DFT results

KTlIn2F4 in Pm by HISS+SOC (remark: doubtful: it includes the strain energy of another functional's geometry) → formation energy referenced to the Pm phases of KTl$_3$F$_4$ and KIn$_3$F$_4$ -13.46 meV atom⁻¹